Within RPBE, AlFeNi6 (112) (space group P4/mmm) is found to have a ΔE_H (RPBE) of -0.64 eV, a RPBE adsorption energy of OH of -0.25 eV and a H adsorption energy minus OH adsorption energy (RPBE) of -0.38 eV.